DFT results

ordered Zr0.5Hf0.5O2 (P2_1/c)
functional: PBEsol
calculated smallest direct gap: 3.706 eV

Cs2SnF6 (Fm-3m), at 5 GPa
functional: PBEsol
calculated smallest direct gap: 5.809 eV

HfPtS4, two-dimensional structure, +0.5% biaxial strain in its plane
functional: HSE03
calculated smallest direct gap: 1.946 eV

monoclinic O3W (P2_1/c), -0.8% uniaxial strain along [001]
functional: HSE06@PBE
remark: doubtful: the cells may differ in a second way, such as a distortion that only some of them made, so their differences needn't come from the stated change
calculated smallest direct gap: 2.958 eV
observed: unstrained O3W (P21/c): smallest direct gap = 3.5 eV (direct optical gap, photoelectrochemical)